{"formula": "TaTi3Si4", "sg": "Pmmm", "case": "on the lattice of ZrTi3Si4", "xc": "DFT-PBE", "density of states within about 0.2 eV of the Fermi level [states/eV per atom]": 0.616}
{"formula": "Ni3Sb", "sg": "P63/mmc", "xc": "DFT (LDA)", "density of states within about 0.2 eV of the Fermi level [states/eV per atom]": 0.834}
{"formula": "TiTaN2", "sg": "R-3m", "xc": "DFT (r2SCAN)", "density of states within about 0.2 eV of the Fermi level [states/eV per atom]": 0.412, "mean Fermi velocity [10⁵ m/s]": 8.182}
{"formula": "Au3In", "sg": "P-3m1", "xc": "DFT-PBEsol", "remark": "doubtful", "density of states within about 0.2 eV of the Fermi level [states/eV per atom]": 0.304}
{"formula": "AuAgPb3", "sg": "C2", "case": "-4.5% uniaxial strain along [001], other dimensions held", "xc": "DFT (LDA)", "density of states within about 0.2 eV of the Fermi level [states/eV per atom]": 0.406}
{"formula": "HfMoCN", "sg": "P3m1", "case": "-3.6% (0001) biaxial strain, out-of-plane dimension fixed", "xc": "DFT (r2SCAN)", "density of states within about 0.2 eV of the Fermi level [states/eV per atom]": 0.745, "mean Fermi velocity [10⁵ m/s]": 3.085, "energy relative to the unstrained cell [meV/atom]": 50.12, "mean in-plane stress, positive in tension [GPa]": -19.78}
{"formula": "TiTa2C2Si", "sg": "P-3m1", "xc": "DFT-PBEsol", "density of states within about 0.2 eV of the Fermi level [states/eV per atom]": 0.599}
{"formula": "ZnAl", "sg": "Fd-3m", "xc": "DFT-PBEsol", "remark": "doubtful", "density of states within about 0.2 eV of the Fermi level [states/eV per atom]": 0.351}